Calculated properties

Co<sub>7</sub>Cu [Fm-3m] by EAM (force field) => longitudinal acoustic velocity (polycrystalline average) 5.366 km s⁻¹, transverse acoustic velocity v<sub>T</sub> in polycrystalline form 2.635 km s⁻¹, elastic Debye temperature θ<sub>D</sub> 393.4 K
CaLaY<sub>2</sub>Te<sub>4</sub> [Imma], Imma atomic arrangement with 62% mixed pairs by PBEsol => longitudinal acoustic velocity (polycrystalline average) 4.031 km s⁻¹, transverse acoustic velocity v<sub>T</sub> in polycrystalline form 2.196 km s⁻¹, elastic Debye temperature θ<sub>D</sub> 234.9 K
Ru<sub>7</sub>Al [Fm-3m] by PBEsol => longitudinal acoustic velocity (polycrystalline average) 6.688 km s⁻¹, transverse acoustic velocity v<sub>T</sub> in polycrystalline form 3.691 km s⁻¹, elastic Debye temperature θ<sub>D</sub> 515.1 K
V<sub>6</sub>AgAu [Pm-3] by PET-MAD-S 1.6 (machine-learned potential) => longitudinal acoustic velocity (polycrystalline average) 5.213 km s⁻¹, transverse acoustic velocity v<sub>T</sub> in polycrystalline form 2.401 km s⁻¹, elastic Debye temperature θ<sub>D</sub> 331.7 K
Cs<sub>3</sub>RbBr<sub>4</sub> [Im-3m] by PET-MAD-S 1.6 (machine-learned potential) => longitudinal acoustic velocity (polycrystalline average) 2.514 km s⁻¹, transverse acoustic velocity v<sub>T</sub> in polycrystalline form 1.514 km s⁻¹, elastic Debye temperature θ<sub>D</sub> 146.5 K
Cu<sub>3</sub>BiTe<sub>4</sub> [P-43m] by MACE-MPA-0 (machine-learned potential) => longitudinal acoustic velocity (polycrystalline average) 2.864 km s⁻¹, transverse acoustic velocity v<sub>T</sub> in polycrystalline form 1.132 km s⁻¹, elastic Debye temperature θ<sub>D</sub> 123.6 K
IrRe<sub>3</sub> [Pm-3m] by r²SCAN => longitudinal acoustic velocity (polycrystalline average) 5.669 km s⁻¹, transverse acoustic velocity v<sub>T</sub> in polycrystalline form 3.180 km s⁻¹, elastic Debye temperature θ<sub>D</sub> 431.7 K
Y<sub>3</sub>GeC [Pm-3m] by PET-OMat-S (machine-learned potential) => longitudinal acoustic velocity (polycrystalline average) 5.619 km s⁻¹, transverse acoustic velocity v<sub>T</sub> in polycrystalline form 3.467 km s⁻¹, elastic Debye temperature θ<sub>D</sub> 404.5 K